DFT results

Compound  Space group  Method  Maximum local magnetic moment [μB]  Magnetization [T]  Magnitude of the spin polarization at the Fermi level [%]  min(E_non-FM) − EFM [meV per magnetic atom]
LuMn6Ga2Sn4  P6/mmm  r2SCAN  3.54  0.00  0.0  -5